Calculations on monoclinic PtVGeSi [No. 6] (-1.5% isotropic strain within the (001) plane) with rev-vdW-DF2 yield a volume of 15 Å³/atom.